{"formula": "Si-O bond breaking by HF2⁻(aq) in a cluster model of hydrogen silsesquioxane (SiH(OH)2-OSiH3)", "case": "3 additional explicit water molecules, 1 M etchant, associative mechanism", "xc": "ωB97M-V/SMD//B3LYP-D4", "remark": "this method missed its lab check", "Gibbs energy of the reactant complex relative to the separated reactants (25 °C) [kJ/mol]": 13.6, "Gibbs energy of the first transition state relative to the separated reactants (Si-F forms, 25 °C) [kJ/mol]": 36.3, "Gibbs energy of the intermediate relative to the separated reactants (adduct, 25 °C) [kJ/mol]": 27.0, "Gibbs energy of the second transition state relative to the separated reactants (Si-O breaks and H transfer, 25 °C) [kJ/mol]": 32.2, "Gibbs energy of the product complex relative to the separated reactants (25 °C) [kJ/mol]": 9.0}
{"formula": "ethylenediamine-assisted hydrolysis of the Si–O bond in Si(OSiH3)F2-OSiH3 (SiO2 cluster model) in aqueous solution", "case": "3 additional explicit water molecules, 1 M etchant, associative mechanism", "xc": "ωB97M-V/SMD//B3LYP-D4", "remark": "this method missed its lab check", "Gibbs energy of the reactant complex relative to the separated reactants (25 °C) [kJ/mol]": 26.8, "Gibbs energy of the first transition state relative to the separated reactants (Si-O forms, 25 °C) [kJ/mol]": 34.8, "Gibbs energy of the first intermediate relative to the separated reactants (adduct, 25 °C) [kJ/mol]": 22.0, "Gibbs energy of the second transition state relative to the separated reactants (2 H transfers, 25 °C) [kJ/mol]": 22.5, "Gibbs energy of the second intermediate relative to the separated reactants (adduct, 25 °C) [kJ/mol]": -31.5, "Gibbs energy of the third intermediate relative to the separated reactants (adduct, 25 °C) [kJ/mol]": -11.7}
{"formula": "aqueous HO2⁻ etch step that breaks the Ga-O bond of the Ga2O3 model cluster Ga(OH)2(H2O)-OGa(OH)2(H2O) but not the etchant's O-O bond", "case": "3 added explicit waters, c(etchant) = 1 mol/L, via initial addition of the new group to the metal", "xc": "ωB97M-V/SMD//B3LYP-D4", "remark": "this method missed its lab check; includes the metal's uptake of water; the metal may hold too few waters; forms with a further bridge, which can be much lower, were left out", "Gibbs energy of the reactant complex relative to the separated reactants (25 °C) [kJ/mol]": -53.5, "Gibbs energy of the first transition state relative to the separated reactants (Ga-O forms, 25 °C) [kJ/mol]": -11.4, "Gibbs energy of the first intermediate relative to the separated reactants (with the bond whole and a new group other than water on the metal, 25 °C) [kJ/mol]": -19.8, "Gibbs energy of the second transition state relative to the separated reactants (H transfer, 25 °C) [kJ/mol]": -19.5, "Gibbs energy of the second intermediate relative to the separated reactants (with the bond whole and a new group other than water on the metal, 25 °C) [kJ/mol]": -26.6, "Gibbs energy of the third transition state relative to the separated reactants (2 H transfers, 25 °C) [kJ/mol]": -15.6}
{"formula": "the aqueous cleavage of the Si-C bond of Si(OSiH3)2(OH)-CH3 (a cluster model of a low-k organosilicate) by F⁻", "case": "3 further explicit waters, etchant at 1 mol/L, associative path", "xc": "ωB97M-V/SMD//B3LYP-D4", "remark": "this method missed its lab check", "Gibbs energy of the reactant complex relative to the separated reactants (25 °C) [kJ/mol]": 27.9, "Gibbs energy of the first transition state relative to the separated reactants (Si-F forms, 25 °C) [kJ/mol]": 56.7, "Gibbs energy of the intermediate relative to the separated reactants (adduct, 25 °C) [kJ/mol]": 46.0, "Gibbs energy of the second transition state relative to the separated reactants (Si-C breaks and H transfer, 25 °C) [kJ/mol]": 169.6, "Gibbs energy of the product complex relative to the separated reactants (25 °C) [kJ/mol]": -56.2}
{"formula": "aqueous-phase Si–H hydrolysis by H2O in the SiH(SiH3)2-H cluster model of Si", "case": "2 additional explicit water molecules, pure water, direct pathway without an adduct", "xc": "PBE0-D3(BJ)/SMD//B3LYP-D4", "remark": "this method missed its lab check", "Gibbs energy of the reactant complex relative to the separated reactants (25 °C) [kJ/mol]": 25.1, "Gibbs energy of the transition state relative to the separated reactants (Si-O forms, Si-H breaks and 3 H transfers, 25 °C) [kJ/mol]": 130.4, "Gibbs energy of the product complex relative to the separated reactants (25 °C) [kJ/mol]": -22.7}
{"formula": "breaking of the Al-O bond in [Al(OH)3-OSi(OH)3]⁻ (a model cluster for aluminum silicate) by H3PO4 in aqueous solution", "case": "3 added explicit waters, c(etchant) = 1 mol/L, via initial addition of the new group to the metal", "xc": "PBE0-D3(BJ)/SMD//B3LYP-D4", "remark": "this method missed its lab check; includes the metal's uptake of water; the metal may hold too few waters; forms with a further bridge, which can be much lower, were left out", "Gibbs energy of the reactant complex relative to the separated reactants (25 °C) [kJ/mol]": -20.7, "Gibbs energy of the first transition state relative to the separated reactants (Al-O forms, 25 °C) [kJ/mol]": 4.6, "Gibbs energy of the first intermediate relative to the separated reactants (with the bond whole and a new group other than water on the metal, 25 °C) [kJ/mol]": -56.1, "Gibbs energy of the second transition state relative to the separated reactants (2 H transfers, 25 °C) [kJ/mol]": -9.1, "Gibbs energy of the second intermediate relative to the separated reactants (with the bond whole and a new group other than water on the metal, 25 °C) [kJ/mol]": -15.9, "Gibbs energy of the third transition state relative to the separated reactants (Al-O breaks, 25 °C) [kJ/mol]": -7.8}
{"formula": "SiON wet-etch step in which H3PO4 cleaves the Si-N bond of the model cluster Si(OSiH3)3-NHSiH3 in water", "case": "3 additional explicit water molecules, 1 M etchant, associative mechanism", "xc": "LC-ωPBE-D3(BJ)/SMD//B3LYP-D4", "remark": "this method missed its lab check", "Gibbs energy of the reactant complex relative to the separated reactants (25 °C) [kJ/mol]": 26.6, "Gibbs energy of the first transition state relative to the separated reactants (Si-O forms, 25 °C) [kJ/mol]": 52.5, "Gibbs energy of the intermediate relative to the separated reactants (adduct, 25 °C) [kJ/mol]": 10.3, "Gibbs energy of the second transition state relative to the separated reactants (Si-N breaks, 25 °C) [kJ/mol]": 19.4, "Gibbs energy of the product complex relative to the separated reactants (25 °C) [kJ/mol]": -20.5}
{"formula": "the aqueous cleavage of the Si-O bond of Si(OSiH3)(OH)2-OSiH3 (a cluster model of SiO2) by HCl", "case": "3 further explicit waters, etchant at 1 mol/L, its parts already together, associative path", "xc": "LC-ωPBE-D3(BJ)/SMD//B3LYP-D4", "remark": "this method missed its lab check", "Gibbs energy of the reactant complex relative to the separated reactants (25 °C) [kJ/mol]": 13.3, "Gibbs energy of the intermediate relative to the separated reactants (adduct, 25 °C) [kJ/mol]": 80.1, "Gibbs energy of the second transition state relative to the separated reactants (Si-O breaks, 25 °C) [kJ/mol]": 89.2, "Gibbs energy of the product complex relative to the separated reactants (25 °C) [kJ/mol]": 60.0}